{"compound": "(2×2)-O/Ru(0001), 0.25 ML in hcp hollow sites", "system": "band of the bend of CH bonded to two C and two Ru (one mode per cell) at the reacting site after the step RuCp2 → C10H9Ru* + H* (RuCp2 dissociates at a C-H bond of a ring), in-plane cell area of 1.0 nm²", "method": "r²SCAN+rVV10", "remark": "not checked against measurements; the product may have lower forms", "infrared intensity (per cell, field normal to the surface) [km/mol]": 7.8}
{"compound": "hydroxylated m-ZrO2 (001) surface, bridging OH density 7.5 nm⁻², following replacement of 7.5 OH nm⁻² by Cl", "system": "reaction OH(surface) + 1/2 Cl2(g) → Cl(surface) + 1/2 O2(g) + 1/2 H2(g), surface area of 1.07 nm² per cell", "method": "RPBE//r²SCAN+rVV10", "remark": "not checked against measurements", "mean reaction energy (from zero up to this coverage) [eV]": 1.68}
{"compound": "3C-carborundum", "space_group": "F-43m", "system": "complex of a vacant Si site and the H interstitial, 3C polytype, charge -1, C3v symmetry", "method": "r²SCAN", "bond length H-C (at the defect) [Å]": 1.096, "net spin moment [μB]": 2}
{"compound": "first intermediate in the aqueous cleavage of the Si-O bond of Si(CH3)(OH)2-OSi(OH)3 (a cluster model of a low-k organosilicate) by HF with HCl", "system": "3 further explicit waters, etchant at 1 mol/L, its parts already together, associative path; at this point: adduct", "method": "B3LYP-D4/C-PCM", "Si-O distance (bond to the leaving group) [Å]": 1.647, "Si-F distance (new bond) [Å]": 1.748, "angle between the new bond and the bond to the leaving group [degrees]": 93}
{"compound": "BN", "space_group": "F-43m", "system": "Si on B's site, charge 0, spin 1/2, about C3v symmetry, nucleus: N with 3 B at 1.58 Å and 1 Si at 1.69 Å, 1.69 Å from the atom with the most spin", "method": "r²SCAN on HSE06 geometries", "remark": "this charge is never the stable one; the cell is far too small for this state", "quadrupole coupling eQVzz/h of ¹⁴N [MHz]": -0.67, "net spin on the atom (in its Voronoi cell) [electrons]": 0.007}
{"compound": "a-InGaZnO (In:Ga:Zn = 1:4:1)", "system": "O atom (neighbours Ga at 1.82 Å (which has 4 O), Ga at 1.87 Å (5 O), Ga at 2.03 Å (5 O); 2.81 Å from the defect) at an O vacancy (charge 0; the missing O was bonded to 1 In and 2 Ga; nearest metals Ga at 1.8 Å, In at 1.8 Å, Ga at 2.6 Å, Ga at 3.3 Å and Ga at 3.3 Å), smeared by 1 eV, energy axis anchored to the peak position measured for ZnO", "method": "r²SCAN with half a core hole", "remark": "such values missed their lab check; a learned potential made the glass", "onset of the O K-edge absorption (where the cross-section reaches 0.25 Mb) [eV]": 532.68, "centroid of the O K-edge absorption (over 528 to 548 eV) [eV]": 539.28, "peak energy of the O K-edge absorption (1st of 4 peaks) [eV]": 535.4, "peak energy of the O K-edge absorption (2nd of 4 peaks) [eV]": 538.2, "peak energy of the O K-edge absorption (3rd of 4 peaks) [eV]": 541.1, "peak energy of the O K-edge absorption (4th of 4 peaks) [eV]": 545.5}
{"compound": "CH3C(CH2)NH2 adsorbate on a Ni/Si-terminated NiSi(010) slab (bulk axes b < a < c)", "method": "detailed balance with unit sticking on optB88-vdW//rev-vdW-DF2", "remark": "the same calculation in rev-vdW-DF2 missed its lab check on binding energies", "log10 of the desorption rate constant in s⁻¹ (200 °C)": -5.2, "log10 of the desorption rate constant in s⁻¹ (300 °C)": -0.9, "log10 of the desorption rate constant in s⁻¹ (400 °C)": 2.0}
{"compound": "polar o-ZrO2 with 12.5% of the cations replaced by Ti", "system": "epitaxially strained to the (111) plane of the polar phase at 0% biaxial strain, in its own lowest-energy orientation, single Zr28Ti4O64 SQS", "method": "r²SCAN", "remark": "not checked against measurements", "energy relative to the polar Pca21 film [meV per formula unit]": 0.0}